Computed values

Task: estimate the optB88-vdW//rev-vdW-DF2 result for SiFCH3* → SiCH3* + F* on Co/Si-terminated CoSi(100) (remark: the same calculation in rev-vdW-DF2 missed its lab check).
Answer: intrinsic activation energy of the surface step, from the adsorbed reactant 0.57 eV